Computed values

the coincidence interface of Al3Sc(111) with Ti-terminated TiN(111), matched at 1:4 surface cells, rotated by 0°, TiN strained by -3.4% and -3.4% by r2SCAN+rVV10 (remark: not checked against measurements; an idealized interface; the partner is strained, as a thick film wouldn't be) => work of separation on the Al<sub>3</sub>Sc side of the interface, with the Al<sub>3</sub>Sc interfacial layer left behind 3.06 J m-2